Crystal; Method; Remark; ΔE_rxn (species adsorbed separately) [eV]
*CCHCHCHCHC + *O → *CCHCHCHCC + *OH on Ir(100); RPBE//rev-vdW-DF2; not checked against measurements; -0.35